Computed values

According to rev-vdW-DF2, the band of the Si-O stretch of O bonded to Hf and Si (mixed with the Hf-O stretch of O bonded to Hf and Si; one mode per cell) at the reacting site before the step O-HfCl3* + O → O-HfOCl2* + Cl (earlier: HfCl4 binds at O-H and loses Cl as HCl) on α-cristobalite SiO2(101) with 4.9 single silanols per nm² (1.6 nm² cell) has a mean internuclear distance r of the bonds taking part in the stretch of 1.631 angstrom.